Simulation summary

MEAM (force field) gives the (110) facet of L10 NiPt (film 11.5 angstroms in thickness) a surface formation energy of 2.2 J m-2. PBE+D3 gives the (001) facet of magnesium zinc oxide (Mg5Zn2O7) (space group C2/m, No. 12) (film 13.2 angstroms in thickness) (remark: doubtful: it includes the strain energy of another functional's geometry) a surface formation energy of 1.8 J m-2. DFT-LDA predicts that the (11-20) surface of SrMn2P2 (space group P-3m1) (7.5 Å film) (remark: doubtful: it includes the strain energy of another functional's geometry) has a surface formation energy of 1.4 J m-2. MEAM (force field) predicts that the (110) facet of δ-TiN (film 9.0 angstroms in thickness) has a surface formation energy of 2.6 J m-2. GGA-PBE gives the (11-20) facet of TiSiC2 (space group P3m1, No. 156) (film 9.7 angstroms in thickness) (remark: doubtful: it includes the strain energy of another functional's geometry) a surface formation energy of 1.8 J m-2. GGA-PBEsol gives the (10-10) facet of ordered W0.5Mo0.5Si (space group P-3m1, No. 164) (film 5.4 angstroms in thickness) a surface formation energy of 2.3 J m-2. GGA-PBEsol gives the (100) facet of tetragonal Nb4N3 (film 6.5 angstroms in thickness) a surface formation energy of 1.9 J m-2. PET-MAD-S 1.6 (machine-learned potential) gives the (100) facet of B27 TiSi (film 16.3 angstroms in thickness) a surface formation energy of 2.7 J m-2. DFT-LDA gives the (100) facet of C54 TiGe2 (space group Fddd, No. 70) (film 6.2 angstroms in thickness) a surface formation energy of 1.9 J m-2. r²SCAN predicts that the (11-20) facet of indium aluminum oxide (InAlO3) (space group R3m, No. 160) (film 11.4 angstroms in thickness) has a surface formation energy of 1.4 J m-2. GGA-PBE predicts that the (010) facet of ordered PtGe0.5Si0.5 (space group P21/m, No. 11) (film 5.5 angstroms in thickness) has a surface formation energy of 1.2 J m-2. GGA-PBE predicts that the (11-20) facet of ordered CuAl0.5Ga0.5O2 (space group P-3m1, No. 164) (film 7.4 angstroms in thickness) has a surface formation energy of 1.0 J m-2. SevenNet-0+D3(BJ) (machine-learned potential) predicts that the (100) facet of Hg2ZnSeTe2 (space group I-4m2, No. 119) (film 4.5 angstroms in thickness) has a surface formation energy of 0.3 J m-2. r²SCAN predicts that the (001) facet of scandium aluminum nitride (Sc2AlN3) (space group I4/mmm, No. 139) (film 19.6 angstroms in thickness) (remark: doubtful: it includes the strain energy of another functional's geometry) has a surface formation energy of 1.1 J m-2. MS2 gives the (110) facet of sphalerite-type CdSe (film 12.9 angstroms in thickness) (remark: doubtful: it includes the strain energy of another functional's geometry) a surface formation energy of 0.3 J m-2. LDA (VWN) predicts that the (111) facet of Cu3Au-type MnPt3 (film 9.1 angstroms in thickness) (remark: doubtful: it includes the strain energy of another functional's geometry) has a surface formation energy of 2.2 J m-2. rev-vdW-DF2 gives the (10-10) facet of AuCuSn2 intermetallic (space group P-3m1, No. 164) (film 3.7 angstroms in thickness) (remark: doubtful: it includes the strain energy of another functional's geometry) a surface formation energy of 0.7 J m-2. GGA-PBE gives the (0001) facet of europium cadmium arsenide (EuCd2As2) (space group P-3m1, No. 164) (film 14.5 angstroms in thickness) a surface formation energy of 0.4 J m-2. BLYP gives the (110) facet of CoPt2Ni intermetallic (space group Pmmm, No. 47) (film 8.6 angstroms in thickness) (remark: doubtful: it includes the strain energy of another functional's geometry) a surface formation energy of 1.2 J m-2. PET-MAD-S 1.6+D3(BJ) (machine-learned potential) predicts that the (010) surface of BaGa2As2 (space group P21/c) (10.1 Å film) has a surface formation energy of 1.0 J m-2. MACE-MPA-0 (machine-learned potential) predicts that the (110) facet of Ti2AgZn intermetallic (space group P4/mmm, No. 123) (film 8.0 angstroms in thickness) has a surface formation energy of 1.4 J m-2. GGA-PBEsol gives the (001) facet of B1 KCl (film 6.2 angstroms in thickness) a surface formation energy of 0.1 J m-2. Measurements on it find a surface energy of 0.11 J/m² (single crystal, (001) face, 298 K, in air, cleavage). GGA-PBE gives the (10-11) surface of BaMg2Sb2 (space group P-3m1) (14.9 Å film) a surface formation energy of 0.6 J m-2. PET-OMat-S (machine-learned potential) predicts that the (010) surface of Ti4CN3 (space group C2/m) (6.0 Å film) has a surface formation energy of 2.8 J m-2. GGA-PBE predicts that the (11-20) surface of InGa2SbAs2 (space group P3m1) (6.4 Å film) has a surface formation energy of 0.5 J m-2. GGA-PBE gives the (001) facet of rock-salt InN (space group Fm-3m, No. 225) (film 18.6 angstroms in thickness) (remark: doubtful: it includes the strain energy of another functional's geometry) a surface formation energy of 0.7 J m-2. PET-MAD-S 1.6+D3(BJ) (machine-learned potential) gives the (001) surface of FeSi-type RuSi (space group P213) (7.0 Å film) a surface formation energy of 2.8 J m-2. GGA-PBEsol predicts that the (010) facet of ordered Ta0.5Nb0.5As0.5P0.5 (space group Imm2, No. 44) (film 6.8 angstroms in thickness) has a surface formation energy of 2.7 J m-2. GGA-PBEsol predicts that the (100) facet of Au2InSn intermetallic (space group Pmn21, No. 31) (film 6.1 angstroms in thickness) has a surface formation energy of 0.8 J m-2. revPBE predicts that the (11-20) surface of Pb2SSe (space group R-3m) (8.5 Å film) (remark: doubtful: it includes the strain energy of another functional's geometry) has a surface formation energy of 0.2 J m-2. GGA-PBE predicts that the (001) facet of stishovite (SiO2) (film 6.7 angstroms in thickness) (remark: doubtful: it includes the strain energy of another functional's geometry) has a surface formation energy of 2.6 J m-2. As measured, SiO2 (amorphous) has a mean surface energy of 0.26 J/m² (296 K, total surface energy, anhydrous, heat of solution). PET-OMat-S (machine-learned potential) gives the (010) facet of iron nickel boride (FeNiB2) (space group Amm2, No. 38) (film 5.7 angstroms in thickness) a surface formation energy of 2.8 J m-2.